Calculated properties

B_Si at the a-Ti0.50Si0.50/Si contact (plane 2, site 1, 4 Si neighbours, sample 23) | r2SCAN (VASP, unrelaxed, k points: 2) | energy change on segregation from the bulk -0.53 eV | shift in the Schottky barrier for electrons 0.270 eV
substitutional gallium impurity at the a-Ti0.62(Si,Ge)0.38-on-Si0.5Ge0.5 contact (sample 1, atomic plane 4, Si site 2, first shell of 2 Ge and 2 Si) | HSE06 + SOC | energy change on segregation from the bulk -0.24 eV | shift in the Schottky barrier for electrons 0.649 eV